Formula & Symmetry & Method & Density [g/cm³] & Energy above competing phases [meV/atom] & Cohesive energy [eV/atom] \\
\hline
Na1 S4 Sc1 Zn2 & #31 & r²SCAN & 2.98 & 167 & 3.82 \\